Simulation summary

crystal & symmetry & system & method & remark & Sharvin conductance per unit width [G₀/nm] & ballistic Landauer conductance per cross-sectional area G/A [×10¹⁵ S/m²] & bulk-normalized ballistic conductance per area & σ/σ_bulk in the constant relaxation time approximation with τ = τ_bulk \\
\hline
NiAl & Pm-3m, #221 & free-standing 0.41 nm thick (111) film, 5 atomic planes, both outermost planes Al, [10-1] transport at 300 K & RPBE on rescaled r2SCAN geometries & not checked against measurements & 4.82 & 0.888 & 0.891 & 0.926 \\
Au & Fm-3m, #225 & free-standing 3.1 nm thick (100) film, 15-monolayer film, J ∥ [011], 300 K & RPBE on rescaled r2SCAN geometries & not checked against measurements & 34.9 & 0.859 & 0.985 & 0.949 \\